NaAlF4(010) (Cmcm)/Rb2PtS2(001) (Immm) heterointerface
functional: r2SCAN+rVV10 with HSE06 band edges
valence offset (film less substrate): -6.70 eV
conduction offset (film less substrate): 0.183 eV

RuAl(110) (Pm-3m)/Al(110) (Fm-3m) junction, lattice match 3
functional: r2SCAN+rVV10
work of separation: 3.68 J/m²
shortest distance across: 2.41 Å
contact potential: 0.614 eV

In0.5625Ga0.4375As0.125P0.875/In0.125Al0.6875Ga0.1875As0.875P0.125 on GaAs(001)
functional: HSE06 + spin-orbit coupling
electron barrier from the first layer into the second: 0.206 eV
hole barrier from the first layer into the second: 0.0431 eV
theoretical first layer's gap: 1.67 eV
theoretical second layer's gap: 1.92 eV

Fm-3m ThGe(100) on Immm LiC(112)
functional: r2SCAN+rVV10 with HSE06 band edges
remark: this method failed a lab check: a barrier's change between two metals on one substrate
electron barrier: 0.707 eV
hole barrier: 3.94 eV

BaSiO3(001) (P2_12_12_1)/PbClF(001) (P4/nmm) junction
functional: r2SCAN+rVV10
work of separation: 0.369 J/m²
shortest distance across: 2.23 Å

Ama2 Sr2GeSe4(010) on Pn-3m Cu2O(110)
functional: r2SCAN+rVV10
work of separation: 1.13 J/m²
shortest distance across: 2.25 Å
interface dipole: -1.38 eV

Mg3Nb6O11(01-12) (P-3m1)/Te(10-10) (P3_121) heterointerface
functional: r2SCAN+rVV10 with HSE06 band edges
valence offset (film less substrate): -0.299 eV
conduction offset (film less substrate): 0.470 eV

Fm-3m CaO(100) on P-3m1 CaMg2N2(10-11)
functional: r2SCAN+rVV10
work of separation: 1.46 J/m²
shortest distance across: 2.00 Å
interface dipole: -0.349 eV

Ti2AlC(0001) (P6_3/mmc)/PbS(111) (Fm-3m) junction
functional: r2SCAN+rVV10
shortest distance across: 2.42 Å
interface dipole: 1.50 eV

HfZrO4(001) (P-1) [baddeleyite (001)]/GeAsSe(001) (Pnna) heterointerface
functional: r2SCAN+rVV10 with HSE06 band edges
valence offset (film less substrate): -1.55 eV
conduction offset (film less substrate): 1.54 eV

NbPd3(101) (I4/mmm)/Hf2Si(211) (I4/mcm) junction
functional: r2SCAN+rVV10
work of separation: 4.26 J/m²
shortest distance across: 2.37 Å
contact potential: 0.355 eV

I41/amd YSi2(101) on Pnma Ca2Sn(001)
functional: r2SCAN+rVV10
remark: this method failed a lab check: work of separation
work of separation: 1.26 J/m²